Simulation summary

Calculations on monoclinic Sn2Ge3Se6 [C2, #5] with DFT-HSE06 yield an E_mix (ref. Sn5Se6 and Ge5Se6, both C2/m) of -17.75 meV atom⁻¹.